Simulation summary

According to phonons alone in r2SCAN, at 300 K, TiMoAs2 (space group P21/m, #11) (spin-orbit: if heavy) has an intrinsic (phonon-limited) resistivity ρ at room temperature of 86.11 micro-ohm cm and an electron λ_mfp (300 K, r2SCAN, any SOC correction applied) of 5.0 nm.
At the phonons alone in r2SCAN, at 300 K level, Zr8N5 (space group R-3m, #166) (spin-orbit: if heavy) shows an intrinsic (phonon-limited) resistivity ρ at room temperature of 51.20 micro-ohm cm and an electron λ_mfp (300 K, r2SCAN, any SOC correction applied) of 3.2 nm.
At the phonons alone in PBEsol, with the spins held in order, at 300 K level, FeCo8 (space group I4/mmm, #139) shows an intrinsic (phonon-limited) resistivity ρ at room temperature of 2.40 micro-ohm cm and an electron MFP for e-ph scattering ℓe-ph(300 K) of 61.2 nm.
According to the Boltzmann equation for a metal (on r2SCAN's electron-phonon coupling, with PBEsol's spin-orbit correction), NaZr3Te6 (space group P-31m) (spin-orbit: if heavy) has an intrinsic (phonon-limited) resistivity ρ at room temperature of 90.69 micro-ohm cm, a ρph(300 K) along the best-conducting direction (r2SCAN, SOC-corrected where applicable) of 62.58 micro-ohm cm, a maximum-to-minimum directional resistivity ratio from r2SCAN with any spin-orbit coupling correction of 14.27, an electron λ_mfp (300 K, r2SCAN, any SOC correction applied) of 4.6 nm, a r2SCAN Drude scattering time τ of electrons at room temperature, including any SOC correction of 9.4 fs and a line resistivity at 8 nm linewidth and 300 K (square cross-section, r2SCAN with any spin-orbit coupling correction) of 84.9 micro-ohm cm.